First-principles data

corundum-type Mg4Ta2O9 (space group P-3c1), +1% biaxial strain in the (11-20) plane by DFT (PBEsol) (remark: doubtful) -> hole mass (harmonic mean over directions) 1.247 m_e
Cu2Cs3Cl3IBr (space group I-4m2) by r2SCAN meta-GGA -> mean electron mass 0.45 electron masses
Cu2AuIn4 intermetallic (space group C2/m) by SevenNet-l3i5 (machine-learned potential) -> energy of formation -0.07 eV per atom
CaTiS3 (space group Pm-3m) by WC -> density of states within about 0.2 eV of the Fermi level 0.302 states/eV per atom, shear modulus (Hill average) 30.22 GPa, Young's modulus (Hill average) 80.86 GPa, elastic constant C11 137.9 GPa, elastic constant C12 55.59 GPa, elastic constant C44 24.53 GPa
CoNiAg intermetallic (space group P3m1), with the lattice vectors of CoNiCu by r2SCAN meta-GGA -> density of states within about 0.2 eV of the Fermi level 0.922 states/eV per atom, mean Fermi velocity 3.531 10⁵ m/s, spin polarisation near the Fermi level -73.06 %, largest spin moment on one atom 1.812 μB
Cu2ZnSnS4 (copper zinc tin sulphide) (space group Ama2) by DFT-LDA -> density of states within about 0.4 eV of the Fermi level 0.297 states/eV per atom
TaVSe4 (tantalum vanadium selenide) (space group P2/m) by PBEsol+DMFT -> largest lasting moment of a d shell in the paramagnet 1.241 μB, largest instantaneous moment of a d shell 2.144 μB, mass enhancement of the quasiparticles 2.084
V5CrFe4 intermetallic (space group P4/mmm) by SevenNet-l3i5 (machine-learned potential) (remark: without LO-TO splitting) -> top optical phonon 325 cm⁻¹
C5H4N2O3Se2 (space group P-1), at p = 2 GPa by HSEsol -> theoretical smallest direct gap 3.127 eV
TiAuZn2 intermetallic (space group P4/mmm) by r2SCAN meta-GGA (remark: doubtful) -> density 10.02 g/cm³
Zn8Cd2Se3STe6 (space group Pm) by PET-OMAD-S (machine-learned potential) (remark: without LO-TO splitting) -> top optical phonon 292 cm⁻¹
ordered GaTe0.5S0.5 (space group P-3m1), [1-100] axis strained uniaxially by +0.8% by r²SCAN+D3(BJ) -> theoretical smallest direct gap 0.236 eV